Simulation summary

| Formula | Symmetry | System | Theory | Remark | Result | expt. |
|---|---|---|---|---|---|---|
| Ba3ZnAl4 | Pmmn | (010) surface | DFT-r2SCAN | - | E_vac − EF 1.63 eV | - |
| monoclinic BaCu₂Sn₂ | C2/m | - | r²SCAN+rVV10 | - | width of the photon-energy range with indefinite permittivity 0.00 eV; CIELAB chroma 3; lightness L* 76; color coordinate a* -2; yellowness (b*) 3; minimum plasma energy over polarizations 3.60 eV | - |
| Ca2WO5 | P21/c | - | DFT-HSE06 | - | formation enthalpy -2.74 eV per atom | - |
| tetragonal Li₅Ni₂O₂F₅ | I4/mmm | - | Boltzmann equation in r²SCAN+U | - | relative contribution of phonon coherences to the lattice thermal conductivity at 300 K (BTE, r2SCAN+U) 9.96 %; mean phonon Γ/ω at 300 K (r2SCAN+U BTE) 4.89 % | - |
| Gd2HfO5 | Cmcm | - | DFT-HSE06 | - | phonon mean free path at 50% cumulative lattice thermal conductivity at 300 K (BTE, HSE06) 57.0 nm; relative contribution of four-phonon processes to the scattering of heat-carrying modes at 300 K, from the Boltzmann transport equation with HSE06 5.0 % | - |
| tetragonal NdPt₃B | P4mm | (112) surface | DFT-r2SCAN | - | surface energy per unit area 1.46 J/m2 | - |
| chalcopyrite-type LiPN₂ | - | - | PBEsol, with the gap widened to HSE06's | - | ε∞ (scissor-corrected to the HSE06 gap) 3.8; static dielectric constant ε0 with a scissor correction to the HSE06 gap 8.8 | - |
| orthorhombic MgGa₂SiN₄ | Pmn2₁ | - | r²SCAN with independent particles and G0W0's gap | - | reciprocal dispersive power 41.6; spread of the absorption onset energy E_onset between polarisations 0.11 eV; high-frequency dielectric constant ε∞ in the independent-particle approximation 4.22; photovoltaic efficiency limit for an absorber thickness of 500 nm 0.0 %; optical absorption coefficient α at 589 nm 0.00 per μm | - |
| cubic Ba₂NiTeO₆ | Fm-3m | - | r²SCAN+U | - | maximum magnetic moment on an individual atom 1.73 μB; μ0M 0.00 T; energy gain of the FM state over the most stable alternative spin configuration -25 meV per magnetic atom | - |
| orthorhombic Ba₂In | Pnma | - | r²SCAN+rVV10 | the magnetic order is undecided | maximum magnetic moment on an individual atom 0.09 μB; μ0M 0.03 T; unsigned degree of spin polarisation at EF 12 % | - |
| pseudocubic Si₃P₄ | P-43m | - | DD-r²SCANH | - | DD-r2SCANH minimum direct gap minus fundamental gap 0.09 eV | - |
| zircon-type NbBO₄ | - | - | DD-RSH-CAM with spin-orbit coupling | - | offset of the lowest direct gap above the band gap calculated with DD-RSH-CAM 0.03 eV | - |
| triclinic Ba₈In₂Ga | P-1 | - | DFT-PBEsol | - | modulus of rigidity (G) 8 GPa; E 20 GPa | - |
| trigonal Mg₂ZnAs₂ | P3m1 | - | Boltzmann equation in r²SCAN | - | r2SCAN BTE coherent share of κ_lat at 300 K 11.92 %; ratio of κL in the most conductive direction to that in the least conductive at 300 K (Boltzmann transport, r²SCAN) 1.72; κ_lat along the lowest-conductivity axis (T = 300 K, BTE, r²SCAN) 1.21 W/m·K; average phonon linewidth-to-frequency ratio at 300 K from the Boltzmann transport equation with r2SCAN 4.09 %; mean phonon thermal conductivity at 300 K calculated with the r2SCAN functional 1.78 W/m·K | - |
| monoclinic Sr₂Cu₂NpS₅ | C2/m | - | DFT-r2SCAN | the magnetic order is undecided | maximum magnetic moment on an individual atom 3.00 μB; μ0M 0.00 T; energy gain of the FM state over the most stable alternative spin configuration -1 meV per magnetic atom | - |
| skutterudite Sn3Ir2S3 | R-3 | - | Boltzmann equation in r²SCAN | - | r2SCAN BTE coherent share of κ_lat at 300 K 2.00 %; ratio of κL in the most conductive direction to that in the least conductive at 300 K (Boltzmann transport, r²SCAN) 1.17; κ_lat along the lowest-conductivity axis (T = 300 K, BTE, r²SCAN) 9.34 W/m·K; average phonon linewidth-to-frequency ratio at 300 K from the Boltzmann transport equation with r2SCAN 0.60 %; direction-averaged lattice contribution to the thermal conductivity at 300 K from Boltzmann transport theory at the r2SCAN level 9.88 W/m·K | - |
| SnIrTe | P21/c | - | DFT-HSE06 | - | theoretical E_gap 0.40 eV | - |
| Sc2OsAu | Fm-3m | - | DFT-r2SCAN | - | V/N 17.7 Å³ per atom | - |
| cubic GaNb₃N₄ | Pm-3m | - | r²SCAN, from the optical spectrum | - | Drude plasma frequency 7.26 eV | - |
| orthorhombic Sc₅Bi₂ | Cmcm | - | DFT-r2SCAN | - | second-largest principal plasma energy ħω_p as a fraction of the largest 0.97; α_sol (flat surface) 55 %; T_vis (daylight, 200 nm thick film) 0.00 %; Q_LSP (−ε′/ε″) at 555 nm 0.00; reflectance R at λ = 555 nm 37 %; polarization-dependent reflectance difference (555 nm) 3 points | - |
| tetragonal AgCuZnGeTe₄ | I-4 | temperature: 300, grain: 20 | DFT-r2SCAN | - | lattice thermal conductivity κL in the c direction at 300 K from the phonon BTE with the r2SCAN functional 3.47 W/m·K | - |
| stannite Cu₂HgSnTe₄ | - | - | r²SCAN+rVV10 | - | crystal density 6.67 g/cc; E_hull (compound itself excluded from the hull) 2 meV/atom; E_coh 2.95 eV per atom; D(EF) 0.03 per eV per atom | density = 6.66 g/cm³ (tetragonal, directly measured, not X-ray) |
| tetragonal LiScO₂ (lithium scandate) | I4₁/amd | - | PBEsol, with HSE06's band energies | - | acoustic phonon contribution to electron resistivity (to the nearest 5%) 5 %; momentum relaxation time τm of electrons 27 fs; electron mobility along the highest-mobility axis (full matrix elements) 89 cm²/Vs; abs(S) at ne = 10¹⁸ cm⁻³ (same model) 420 uV/K; m*_DOS (electrons, HSE06 bands) 0.81 m_0; in-plane (basal) mobility of electrons in a uniaxial crystal 89 cm²/Vs | - |
| monoclinic Cu₂Ta₂O₇ | C2/c | - | r²SCAN+U | - | theoretical E_gap 2.18 eV | - |